- Rh [#225], hydrogen interstitial, lowest-energy site, H coordinated by 6 Rh: DFT (r2SCAN) d_min(H-Rh) 1.94 Å, separation of the hydrogen atom from the closest ideal H-neighboring rhodium lattice site 1.90 Å
- the aqueous cleavage of the Si-O bond of Si(OH)F2-OSiH3 (a cluster model of SiO2) by F⁻, 3 further explicit waters, etchant at 1 mol/L, associative path: DLPNO-CCSD(T)/CBS//B3LYP-D4 plus ωB97M-V/SMD solvation (remark: this method missed its lab check; the change with temperature is unreliable) log10(k_Eyring/s⁻¹) per bond at 80 °C with 1 mol/L etchant 0.3